compound	space group	expt.	functional	result
Cs2HfF6	P-3m1	-	DD-r2SCANH with spin-orbit coupling	excess of the least direct gap over the band gap by DD-r2SCANH 0.00 eV
Mn3O4(OH)2	Cm	-	r2SCAN+U	net magnetic moment 1.00 μB/atom
GdTiSbO6	P312	-	r2SCAN+U	volume 12.8 Å³/atom
WOCl2	P63/m	WOCl2 (monoclinic): density = 5.92 g/cm³	r2SCAN+rVV10	density 4.59 g/cm³; cohesive energy 4.83 eV/atom; states at Fermi level 0.463 per eV per atom
NaAgPb2F6	R3	-	r2SCAN+rVV10	shear modulus 11 GPa; Young's modulus 31 GPa
V2O3F3	P1	-	r2SCAN+U	theoretical least direct gap 0.93 eV
Sc2MnOs	Fm-3m	-	r2SCAN	net magnetic moment 0.00 μB/atom
K2TlTaS4	I-42m	-	r2SCAN+rVV10	density 4.37 g/cm³; energy above competing phases 18 meV/atom; cohesive energy 4.34 eV/atom